Simulation summary

MgO [Fm-3m], Nb on Mg's site, net spin 2 μB at charge +1 and 3 μB at charge 0
functional: DD-r2SCAN
remark: such values missed their lab check
relaxation energy in charge state +1, from the equilibrium geometry of charge state 0: 1.30 eV
S (q = +1, from the q = 0 geometry): 16
effective harmonic phonon energy of the q = +1 potential energy curve in the +1/0 configuration coordinate diagram: 80 meV
relaxation energy in charge state 0, from the equilibrium geometry of charge state +1: 1.32 eV
S (q = 0, from the q = +1 geometry): 16
effective harmonic phonon energy of the q = 0 potential energy curve in the +1/0 configuration coordinate diagram: 79 meV

amorphous InZnO_x (In/Zn = 5/1), In atom (bonded to 5 O; to 6 O without the defect; 2.07 Å from the defect) at an O vacancy (charge 0; the missing O was bonded to 3 In; nearest metals In at 1.7 Å, In at 1.8 Å, In at 2.1 Å, In at 3.5 Å and In at 3.8 Å)
functional: HSE06 on r2SCAN geometries
remark: such values missed their lab check, which had only other elements; a learned potential made the glass; it may ionize in a larger cell
¹¹⁵In quadrupolar coupling constant C_Q: 213 MHz

an O vacancy with added N near the interface of amorphous HfO2 on monolayer MoS2, 1.1 Å into the amorphous HfO2 from interface 1
functional: HSE06+D3(BJ)
remark: one site in one model
net spin moment of the cell at charge -1: 0.00 Bohr magnetons
shortest bond length of the N atom, to S, charge state -1: 1.662 Å
IAO charge of the N atom, charge state -1: -0.97 e

amorphous InZnO_x (In/Zn = 1/3), Zn atom (bonded to 4 O at 1.92 to 2.00 Å), quenched, defect-free, sample ID 6
functional: r²SCAN
remark: such values missed their lab check; a learned potential made the glass
⁶⁷Zn quadrupolar coupling constant C_Q: -16.0 MHz
asymmetry parameter of the nuclear quadrupole interaction: 0.55

bare wurtzite ZnO(10-10), reaction Zn* + Hdmae(g) → Zn(dmae)* + H* (on O) (dmae = 2-dimethylaminoethoxide) at a top Zn atom (originally bonded to 3 O), 1.34 nm² cell
functional: RPBE//r2SCAN+rVV10
remark: not checked against measurements
reaction energy of the ligand's uptake: -0.95 eV

clean C54-TiSi₂(001) slab, B atom (bonded to 3 H, and to Si and 2 Ti of the surface) of intact adsorbed BH3, coverage 0.64 × 10¹⁴ cm⁻²
functional: RPBE ΔSCF on r2SCAN+rVV10 geometries
remark: its lab check passed, but had no case like this; the thin slab distorts; the surface is metastable, as it has a lower form; a bond of the surface opens
B 1s binding energy (referenced to the Fermi level, calibrated to one measured line): 188.41 eV

the aqueous cleavage of the Ti-O bond of Ti(OH)3-OTi(OH)3 (a cluster model of TiO2) by NH2OH (by its O), 3 further explicit waters, etchant at 1 mol/L, a path on which the metal first binds the new group
functional: ωB97M-V/SMD//B3LYP-D4
remark: this method missed its lab check; the change with temperature is unreliable; the metal has fewer neighbors than in many solids, so may react far more easily than its film; the metal may hold too few waters; ωB97M-V's barriers on metals are below measured ones; forms with a further bridge, which can be much lower, were left out
Gibbs free energy barrier at 80 °C (largest rise from the reactants or any preceding minimum): 41.3 kJ mol⁻¹
log10(k_Eyring/s⁻¹) per bond at 80 °C with 1 mol/L etchant: 6.8

amorphous oxide with a metal composition of In:Ga:Zn = 5:1:6, In atom (bonded to 5 O; 3.27 Å from the defect) at interstitial H (charge -1; as H on metal; nearest metals In at 1.8 Å, Ga at 2.2 Å, Zn at 2.6 Å, Zn at 2.7 Å and Ga at 2.9 Å)
functional: HSE06 on r2SCAN geometries
remark: such values missed their lab check, which had only other elements; a learned potential made the glass; usually not the lowest form at this charge
¹¹⁵In quadrupolar coupling constant C_Q: 209 MHz

Os [P6₃/mmc], freestanding 0.65-nm-thick (0001)-oriented thin film, slab of 3 atomic layers, ordered F adlayer (7.7 atoms/nm²) on the top surface, 300 K, transport along [11̄00]
functional: r²SCAN
remark: not checked against measurements
ballistic conductance normalised to width: 9.28 G₀/nm
ballistic electrical conductance divided by cross-section area: 1.11 ×10¹⁵ S/m²
specific ballistic conductance (G/A) divided by its bulk value: 0.987
CRTA conductivity divided by the bulk value at identical τ: 0.904
ballistic conductance ratio G/G_clean (same crystallographic direction): 0.765

bare InAs(110), etch step CH2F2(g) → CH2F (on 1 As) + F (on 1 In) (CH2F2 breaking its C-F bond), 1.57 nm² cell
functional: transition-state theory on r2SCAN+rVV10
remark: not checked against measurements
log10 reaction rate (s⁻¹ per free site, from gas, 1 Torr, 25 °C): -7.3
log10 reaction rate (s⁻¹ per free site, from gas, 1 Torr, 250 °C): -3.4
log10 reaction rate (s⁻¹ per free site, from gas, 1 Torr, 600 °C): -1.1
base-10 logarithm of the first-order rate constant in s⁻¹ for reaction of the adsorbed reactant at 25 °C: -2.6
base-10 logarithm of the first-order rate constant in s⁻¹ for reaction of the adsorbed reactant at 250 °C: 3.6
base-10 logarithm of the first-order rate constant in s⁻¹ for reaction of the adsorbed reactant at 600 °C: 7.0

α-quartz SiO2(0001) with 9.7 geminal silanols per nm², etch step (*O)SiF3 + PF3(g) → *OPF2 + SiF4(g) (PF3 breaking the last Si-O back bond; once the site has reacted with 1 HF), 1.44 nm² cell
functional: r2SCAN+rVV10
remark: this method missed its lab check on barriers
activation energy from the adsorbed state: 2.27 eV
barrier height relative to the separated reactants: 2.04 eV
reverse activation energy relative to the adsorbed products: 1.97 eV
effective barrier (largest energy rise from an earlier to a later state along the pathway, including desorption): 2.27 eV

amorphous oxide with a metal composition of In:Ga:Zn = 3:1:1, O atom (bonded to 3 In and 2 Zn; to 3 In and 1 Zn without the defect; 3.70 Å from the defect) at an O vacancy holding one H (charge -1; as H on metal; the missing O was bonded to 2 In and 1 Ga; nearest metals In at 2.0 Å, Ga at 2.2 Å, In at 2.3 Å, In at 3.4 Å and Ga at 3.6 Å)
functional: r²SCAN
remark: not checked against measurements; a learned potential made the glass; metals trap two of the electrons, and in HSE06 such forms are almost never as stable as charge +1; without the cell's charged background, about 0.2 eV higher per unit of positive charge; with the core hole its sign may differ
O 1s binding energy shift in the initial-state approximation, relative to the O mean in the pristine film: -0.29 eV
ΔE_B(O 1s, initial state) with respect to the same site in the defect-free cell: -0.24 eV

surface reaction SiH₂Cl₂* → SiH₂Cl* + Cl* on silicon-terminated tetragonal WSi₂(112) precovered with 4.0 N(CH₃)₂/nm², surface cell area 1.24 nm²
functional: optB88-vdW//rev-vdW-DF2
remark: the same calculation in rev-vdW-DF2 missed its lab check on clean surfaces' barriers; the barrier may be too high, as the path starts above the reactants' lowest state
reaction barrier measured from the adsorbed reactant: 1.11 eV
reverse barrier referenced to the products adsorbed separately: 1.88 eV
saddle-point energy with respect to the gaseous reactant: 0.65 eV
ΔΔE_TS (covered − clean, each vs. gas phase): 0.63 eV

octafluorocyclobutane adsorbed on bare InP(110), undissociated, 0.68 molecules/nm²
functional: r2SCAN+rVV10
shortest nonbonded distance from F of the adsorbed species to In of the substrate surface: 2.89 Å
largest C-F bond length change, adsorbed minus free molecule: 0.016 Å

gaseous Pd(Me-amd), name: (N,N'-dimethylacetamidinato)palladium
functional: ωB97M-V//ωB97X-D3(BJ)
remark: not checked against measurements
adiabatic ionization energy (AIE): 6.65 eV

monoclinic ZrO₂, complex of Nb replacing Zr and interstitial O, lowest-energy configuration for each charge state
functional: HSE06
remark: the supercell may bias an open shell's anisotropy; not checked against measurements
minimum principal component of the elastic dipole tensor, charge state -2, Fermi level at the valence band maximum (positive for expansion): -5.0 eV
intermediate principal double-force moment of the defect (elastic dipole, positive = expansive), charge -2, Fermi level at the top of the valence band: -0.1 eV
elastic dipole tensor, max. principal value (q = -2, E_F at VBM, > 0 for expansion): 4.0 eV